Computed values

[DFT-r2SCAN] Os2NbGa (Fm-3m): net moment = 0.00 μB/atom
[DFT-r2SCAN] Ag16Cu8MoP7Se32 (P1) (remark: the magnetic order is undecided): net moment = 0.02 μB/atom